Computed values

Formula	Space group	Case	Theory	Mean outward relaxation of the nearest neighbours around the defect [Å]	max. displacement of host atoms [Å]
Al6As5Sb	Pmm2	neutral As-on-Sb antisite, 48-atom cell	r2SCAN meta-GGA	-0.144	0.148
manganese aluminum boride (Mn3AlB4)	Pmmm	neutral Al-on-B antisite (3-fold site), 32-atom cell	GGA-PBEsol	0.208	0.225